First-principles data

| Crystal | Case | Method | Remark | Result |
|---|---|---|---|---|
| a-InGaO (In:Ga = 1:1) | O atom (bonded to 3 In and 1 Ga; 3.13 Å from the defect) at an O vacancy holding one H (charge +1; as H on metal; the missing O was bonded to 3 In; nearest metals In at 2.0 Å, In at 2.2 Å, In at 2.5 Å, Ga at 3.4 Å and In at 3.4 Å) | DFT-r2SCAN | such values missed their lab check; a learned potential made the glass | ¹⁷O NMR quadrupolar coupling parameter C_Q -2.43 MHz; asymmetry parameter of the nuclear quadrupole interaction 0.55 |
| amorphous In-Ga-Zn oxide (In:Ga:Zn = 1:2:1) | O atom (bonded to 3 Ga and 1 Zn at 1.91 to 2.15 Å), defect-free, quenched sample 4 | LAK on r2SCAN geometries | such values missed their lab check; a learned potential made the glass | ¹⁷O NMR quadrupolar coupling parameter C_Q -3.01 MHz |
| a-InGaZnO₄ model prepared by cooling at 3 K/ps | O atom (bonded to 1 In, 1 Ga and 2 Zn; 3.78 Å from the defect) at an O vacancy holding one H (charge -1; as H on metal; the missing O was bonded to 1 In, 1 Ga and 2 Zn; nearest metals Ga at 1.7 Å, Zn at 1.9 Å, In at 2.4 Å, Zn at 2.5 Å and Ga at 3.5 Å) | DFT-r2SCAN | such values missed their lab check; a learned potential made the glass; it may ionize in a larger cell; metals trap two of the electrons, and in HSE06 such forms are almost never as stable as charge +1 | ¹⁷O NMR quadrupolar coupling parameter C_Q 2.41 MHz; asymmetry parameter of the nuclear quadrupole interaction 0.80 |
| amorphous In-Ga-Zn-O (In:Ga:Zn = 2:1:1) | O atom (bonded to 2 In and 2 Zn; 2.93 Å from the defect) at interstitial H (charge -1; as H on metal; nearest metals Zn at 1.6 Å, In at 2.0 Å, In at 2.4 Å, Zn at 2.8 Å and Ga at 3.7 Å) | LAK on r2SCAN geometries | such values missed their lab check; a learned potential made the glass; usually not the lowest form at this charge; includes a lasting rearrangement of the glass | ¹⁷O NMR quadrupolar coupling parameter C_Q -1.43 MHz |